First-principles data

With DD-PBE0 on HSE06 geometries, we obtain for C on O's site next to Ga on In's site in bixbyite In2O3 (Ia-3) (charge +3, spin 1/2, on the In site with 6 O at a mean 2.19 Å, about C1 symmetry, nucleus: In with 5 O at 2.09 to 2.31 Å, 3.4 Å from the atom with the most spin) (remark: probably depends on the cell's size; the isotropic part lacks core polarization) an isotropic ¹¹⁵In hyperfine coupling a of 242 MHz and an axial ¹¹⁵In hyperfine coupling b (A∥ = a + 2b) of 1.06 MHz.